Calculated properties

hydrogen-terminated silicon (100)-(2×1) with singly capped dimer atoms and 1.7 × 10¹⁴ cm⁻² of bromine in place of hydrogen, recoil ejection of SiBr from the surface, 1.18 nm² cell, 0 K, initial velocity along the outward normal given to the whole SiBr unit, which is anchored by 3 Si-Si bonds and whose Si sits 2.08 Å below the top atom
functional: DFT-r2SCAN
remark: Bader's method divides the host's own bonds unreliably
Bader charge of the kicked Si (before the kick): 0.47 e
mean Bader charge of the Si bonded to it (before the kick): 0.19 e